Computed values

compound & system & theory & remark & result \\
\hline
amorphous Al2SiO5 & one H2 molecule, at one cell's bottleneck, in a ring of 4 Al, 4 Si and 8 O atoms, centred 1.62 Å from the nearest atom of the undisturbed glass, closest contact H to O 1.94 Å & PBE0-D3(BJ) on r²SCAN+rVV10 geometries & not checked against measurements; a learned potential made the glass & permeation barrier (highest point on the lowest-barrier path through the glass, relative to the free gas) 1.20 eV; diffusion barrier (highest point on the lowest-barrier path through the glass, relative to the lowest-energy site) 1.35 eV \\
amorphous SiO_x network with stoichiometry x = 1.5 (represented by Si$_{44}$O$_{66}$) & one H2O molecule & PBE0-D3(BJ) on r²SCAN+rVV10 geometries & not checked against measurements; the glass is a bond-switching model & median of E$_{TS}$ − E$_{gas}$ for permeation over 5 cells (TS: highest point of the easiest path through the glass, gas: free-gas reference state) 0.32 eV; median diffusion barrier over 5 cells (highest point on the lowest-barrier path through the glass, relative to the lowest-energy site) 0.91 eV \\
densified amorphous SiO2 & one CH4 molecule, at one cell's bottleneck, in a ring of 7 Si and 7 O atoms, centred 1.84 Å from the nearest atom of the undisturbed glass, closest contact H to O 1.99 Å & r²SCAN on r²SCAN+rVV10 geometries & not checked against measurements; the glass is a bond-switching model & permeation barrier (highest point on the lowest-barrier path through the glass, relative to the free gas) 3.77 eV; diffusion barrier (highest point on the lowest-barrier path through the glass, relative to the lowest-energy site) 3.04 eV \\
amorphous SiOCN with 11% H (modelled as Si40O40N18C10H14) & one NH3 molecule, at one cell's bottleneck, in a ring of 8 Si, 1 C, 2 N and 5 O atoms, centred 2.03 Å from the nearest atom of the undisturbed glass, closest contact H to H 2.07 Å & rev-vdW-DF2 on r²SCAN+rVV10 geometries & not checked against measurements; the glass is a bond-switching model & permeation barrier (highest point on the lowest-barrier path through the glass, relative to the free gas) 0.27 eV; diffusion barrier (highest point on the lowest-barrier path through the glass, relative to the lowest-energy site) 0.97 eV \\
CH$_2$-bridged OSG (SiCOH) with CH$_2$ at 25% of the bridging sites (modeled as Si$_{32}$C$_{16}$O$_{48}$H$_{32}$) & one He atom, at the limiting aperture of a single model cell, centered 1.88 Å from the closest atom of the undeformed glass, with a nearest contact of 2.03 Å from diffusant He to network H & r²SCAN on r²SCAN+rVV10 geometries & not checked against measurements; the glass is a bond-switching model & permeation barrier (highest point on the lowest-barrier path through the glass, relative to the free gas) 0.11 eV; diffusion barrier (highest point on the lowest-barrier path through the glass, relative to the lowest-energy site) 0.09 eV \\
organosilicate glass (SiCOH) with one methyl group to each Si (modelled as Si22C22O33H66) & one CO2 molecule, at one cell's bottleneck, centred 0.97 Å from the nearest atom of the undisturbed glass, closest contact O to H 2.51 Å & r²SCAN on r²SCAN+rVV10 geometries & not checked against measurements; the glass is a bond-switching model; a lower path may be missing & permeation barrier (highest point on the lowest-barrier path through the glass, relative to the free gas) 0.28 eV; diffusion barrier (highest point on the lowest-barrier path through the glass, relative to the lowest-energy site) 0.41 eV \\
hydrogen-free a-SiOC containing 9 at.% carbon (Si$_{42}$C$_{10}$O$_{64}$ cell) & one Xe atom, at one cell's limiting aperture, a ring window of 12 Si, 1 C and 11 O atoms, centered 2.75 Å from the closest atom of the undeformed glass, nearest contact Xe–O 2.95 Å & r²SCAN on r²SCAN+rVV10 geometries & not checked against measurements; the glass is a bond-switching model; the top is approximate, as no saddle converged & permeation barrier (highest point on the lowest-barrier path through the glass, relative to the free gas) 0.65 eV; diffusion barrier (highest point on the lowest-barrier path through the glass, relative to the lowest-energy site) 0.72 eV \\
amorphous Al2O3 & one He atom, at one cell's bottleneck, in a ring of 6 Al and 6 O atoms, centred 1.7 Å from the nearest atom of the undisturbed glass, closest contact He to O 2.06 Å & r²SCAN+rVV10 & not checked against measurements; a learned potential made the glass & permeation barrier (highest point on the lowest-barrier path through the glass, relative to the free gas) 1.40 eV; diffusion barrier (highest point on the lowest-barrier path through the glass, relative to the lowest-energy site) 1.17 eV; zero-point energy (ZPE) correction to the energy barrier for permeation 0.08 eV \\